Within DFT (r2SCAN), Ru2TiAl3 (Amm2) is found to have a volume of 14.2 Å3/atom.

BiInSb2S6 (Cm) was studied in vdW-DF3-opt1, where its volume equals 24.0 Å3/atom.